Simulation summary

- intermetallic IrCu in P4mm: vdW-DF calculated E<sub>gap</sub> 0.00 eV
- Ti2Ru6B in Fm-3m: r2SCAN ρ(300 K) 63.1 μΩ-cm
- Cu2Ga2SeSTe2 in C2, monoclinic: HSE06 atomic volume 24.0 Å^3/atom
- Ga<sub>2</sub>SeS<sub>2</sub> in Imm2: PBEsol calculated E<sub>gap</sub> 0.56 eV
- palladium silver silicide Pd<sub>5</sub>AgSi in P4/mmm: HSE06 (remark: without LO-TO splitting) highest optical phonon frequency at Γ 351 cm⁻¹
- cesium nickel fluoride Cs<sub>2</sub>NiF<sub>5</sub> in P4/mmm, uniaxial strain ε = -1.2% along [001]: r²SCAN+rVV10 atomic volume 20.2 Å^3/atom
- cesium potassium beryllium arsenide Cs<sub>2</sub>K<sub>2</sub>BeAs<sub>2</sub> in R-3m: TM electron effective mass m* 0.29 m0
- Cd<sub>3</sub>Mn<sub>2</sub>SeTe<sub>4</sub> in I-4m2: r²SCAN+rVV10 (remark: not the ground state) hole eff. mass (directional harmonic avg.) 0.301 m0, maximum spin magnetic moment on a single atom 4.525 μ_B
- intermetallic AuCdCuZn in F-43m: MS2 heat of formation -0.09 eV/atom
- bismuth tin oxide in C2/m: HSE06 calculated E<sub>gap</sub> 2.81 eV [experimental value: Bi2Sn2O7 (phase not stated): optical gap = 2.75 eV (Tauc plot, hydrothermal powder, UV-vis diffuse reflectance)]
- magnesium zinc selenide Mg<sub>4</sub>ZnSe<sub>5</sub> in I4/m: HSE06 calculated minimum vertical band gap 2.220 eV, hole eff. mass (directional harmonic avg.) 0.549 m0
- KBr in Cmcm: r2SCAN ω<sub>max</sub>(Γ) of the simulation cell 135.7 cm⁻¹